Within PBEsol+DMFT, Mn replacing Cu in Al6CuAg in No. 225 (1 in 4) is found to have a largest long-lived d-shell local moment in the paramagnetic state of 2.477 μB and a highest instantaneous on-site magnetic moment of the d electrons of 2.949 μB.
Within PBEsol+DMFT, Mo replacing W in WMnCa2O6 in No. 14 (1 in 4) (remark: not the ground state) is found to have a largest long-lived d-shell local moment in the paramagnetic state of 4.767 μB and a highest instantaneous on-site magnetic moment of the d electrons of 4.792 μB.